Simulation summary

Calculations on CuTaRuCo5 (space group Pmm2) with DFT-PBEsol yield an atomic volume of 11.7 Å^3/atom.

Calculations on Cd3 Mn1 Se1 Te3 (space group Amm2) (P = 4 GPa) with MACE-MPA-0 (machine-learned potential) yield an atomic volume of 31.1 Å^3/atom.

Calculations on defect chalcopyrite CdAl$_{2}$Te$_{4}$ (space group I-4) with DFT (LDA) yield an atomic volume of 30.5 Å^3/atom.

With PET-OMAD-S (machine-learned potential), we obtain for ScZn2Se3F (space group P-6m2) (at 2 GPa) an atomic volume of 16.8 Å^3/atom.